Simulation summary

Compound; Symmetry; Case; Functional; Remark; Electron effective mass [m_0]
C20H10N4O2; P-1; at 1 GPa; r2SCAN+D3(BJ); -; 1.77
Pb2Mg5S4Se3; R3m; -; DFT (PBEsol); -; 0.94
SrInCuS2Se; Cmcm; -; DFT (r2SCAN); -; 0.22
HfZr2S3Se3; Cm; +1.6% biaxial strain in the (001) plane, other dimensions held; HLE16; doubtful; 0.92
C3H5N9; P-1; at 3 GPa; GAM; -; 1.86
SnPt2S3Se3; P3m1; -0.8% biaxial strain in the (0001) plane; DFT (LDA); -; 0.46
Cu2InAlO4; P2/m; -; r2SCAN+D4; -; 0.57
NaCuCdS2; P3m1; at 3 GPa; DFT (r2SCAN); -; 0.19
CsY2TlTe4; P-6m2; -; DFT (r2SCAN); -; 0.56
K5BiO5; C2/m; -; mBJ; -; 1.35
SrPbSCl2; P2/m; on the lattice of SrCaSCl2; rVV10; -; 0.51
Sc2TlInSe4; P2/m; -; DFT (r2SCAN); doubtful; 0.82
PbMgPF; P4/nmm; -; LDA (VWN); -; 1.33
1T-platinum disulfide; -; +2.25% shear strain between [11-20] and [0001]; optB88-vdW; doubtful; 0.28
InSeF; C2/m; -; vdW-DF-cx; -; 0.22
AgC2N3 (silver dicyanamide); Cmcm; +2% uniaxial strain along [001], other dimensions held; DFT (PBEsol); -; 0.39